{"formula": "gas-phase dissociative ionization e⁻ + RuCpH(CO) → RuCpH⁺ + CO + 2 e⁻", "xc": "B2GP-PLYP-D3(BJ)//ωB97X-D3(BJ)", "remark": "not checked against measurements", "thermochemical threshold energy at 0 K [eV]": 9.48}
{"formula": "gas-phase dissociative electron attachment e⁻ + W(tBu)F5 → WF5⁻ + tBu", "xc": "ωB97M-V//ωB97X-D3(BJ)", "remark": "not checked against measurements", "thermochemical threshold energy at 0 K [eV]": -0.68}
{"formula": "reaction GeBrI₂(g) + e⁻ → GeBrI⁺(g) + I⁻(g) + e⁻", "xc": "B2GP-PLYP-D3(BJ)//ωB97X-D3(BJ)", "remark": "not checked against measurements", "thermochemical threshold energy at 0 K [eV]": 7.30}
{"formula": "gas-phase dissociative ionization e⁻ + Et2S → CH3CH2SCH2CH2 + H⁺ + 2 e⁻", "case": "parent molecule: diethyl sulfide", "xc": "CCSD(T)//ωB97X-D3(BJ)", "remark": "not checked against measurements", "thermochemical threshold energy at 0 K [eV]": 17.85}
{"formula": "gas-phase ion-pair formation e⁻ + MoOCl(NMe2) → MoO(NMe2)⁺ + Cl⁻ + e⁻", "xc": "ωB97M-V//ωB97X-D3(BJ)", "remark": "not checked against measurements; a ground state's spin is unsure", "thermochemical threshold energy at 0 K [eV]": 8.01}
{"formula": "the gas-phase dissociative ionization e⁻ + ScCl3(OH2) → ScCl3 + H2O⁺ + 2 e⁻", "xc": "PBE0-D3(BJ)//ωB97X-D3(BJ)", "remark": "not checked against measurements", "thermochemical threshold energy at 0 K [eV]": 13.60}
{"formula": "dissociative electron attachment to gas-phase MoO₂Br yielding O⁻ and MoOBr", "xc": "CCSD(T)//ωB97X-D3(BJ)", "remark": "not checked against measurements; some of this molecule's thresholds have a large triples correction", "thermochemical threshold energy at 0 K [eV]": 4.94}
{"formula": "electron-induced loss of a singly charged chlorine cation from gas-phase AlCl(NH₃) leaving neutral Al(NH₃) and 2 free electrons", "xc": "CCSD(T)//ωB97X-D3(BJ)", "remark": "not checked against measurements; a structure keeps a stray imaginary mode", "thermochemical threshold energy at 0 K [eV]": 18.02}
{"formula": "gas-phase dissociative electron attachment e⁻ + nPrOH → C2H5 + CH2OH⁻", "case": "parent molecule: 1-propanol", "xc": "CCSD(T)//ωB97X-D3(BJ)", "remark": "not checked against measurements", "thermochemical threshold energy at 0 K [eV]": 3.83}
{"formula": "gas-phase ion-pair formation e⁻ + GeH3(OiPr) → GeH2(OiPr)⁺ + H⁻ + e⁻", "xc": "r2SCAN-D4//ωB97X-D3(BJ)", "remark": "not checked against measurements", "thermochemical threshold energy at 0 K [eV]": 9.83}
{"formula": "the gas-phase dissociative electron attachment e⁻ + IrOBr4 → IrOBr3⁻ + Br", "xc": "ωB97M-V//ωB97X-D3(BJ)", "remark": "not checked against measurements", "thermochemical threshold energy at 0 K [eV]": -2.94}
{"formula": "the gas-phase dissociative ionization e⁻ + Rh(NH2)3 → Rh(NH2)2⁺ + NH2 + 2 e⁻", "xc": "CCSD(T)//ωB97X-D3(BJ)", "remark": "not checked against measurements; a ground state's spin is unsure", "thermochemical threshold energy at 0 K [eV]": 10.76}
{"formula": "gas-phase DEA process e⁻ + B(CF₃) → B + CF₃⁻", "xc": "ωB97M-V//ωB97X-D3(BJ)", "remark": "not checked against measurements", "thermochemical threshold energy at 0 K [eV]": 1.62}
{"formula": "electron-impact ion-pair formation from gas-phase Ir(PF₃) giving Ir⁺ + PF₃⁻", "xc": "PBE0-D3(BJ)//ωB97X-D3(BJ)", "remark": "not checked against measurements; a ground state's spin is unsure", "thermochemical threshold energy at 0 K [eV]": 11.63}
{"formula": "gas-phase dissociative ionization e⁻ + MeOH → OCH3⁺ (rearranged) + H + 2 e⁻", "case": "parent molecule: methanol", "xc": "PBE0-D3(BJ)//ωB97X-D3(BJ)", "thermochemical threshold energy at 0 K [eV]": 11.56}
{"formula": "electron-induced loss of a singly charged chlorine cation from gas-phase WOCl₂ leaving neutral WOCl and 2 free electrons", "xc": "PBE0-D3(BJ)//ωB97X-D3(BJ)", "remark": "not checked against measurements; a ground state's spin is unsure", "thermochemical threshold energy at 0 K [eV]": 17.62}